Calculated properties

Zn3Sb2As4 (Fd-3m) | r2SCAN+rVV10 | energy of formation: 0.11 eV/atom